[r2SCAN] Zr2TaC2 [C2/c]: magnetic moment = 0.0 μB per atom
[r2SCAN] TiV3C2As2 [P3m1]: volume = 12 Å³ per atom
[a calculation of effective masses (r²SCAN on HSE06's structure, without spin-orbit coupling)] BaAg2SnS4 [I222]: distance from the holes' edge to the other spin's = 0.00 eV
[PBEsol] chalcopyrite CuBSe2: volume = 17 Å³ per atom
[r2SCAN] CuGeAsTe [Pca21, No. 29]: magnetic moment = 0.0 μB per atom
[r2SCAN] Nb3B2 [P4/mbm, No. 127], non-spin-polarized: density = 7.86 g/cm³, cohesive energy = 7.05 eV/atom, states at Fermi level = 0.268 per eV per atom; vs experimental value: Nb3B2 (tetragonal, P4/mbm): density = 7.95 g/cm³ (theoretical density from lattice)
[r2SCAN] TaNb3Se2 [P4mm, No. 99]: bulk modulus = 64 GPa
[HSE06] RbNaCdO2 [I-4m2]: calculated band gap = 2.3 eV